DFT results

Compound & Symmetry & System & Functional & Total energy per atom referenced to zero strain [meV atom⁻¹] & Average in-plane stress (tensile positive) [GPa] \\
\hline
BSi2As & I-42d, tetragonal & +0.75% biaxial strain in the (001) plane & PBEsol & 1.198 & 1.587 \\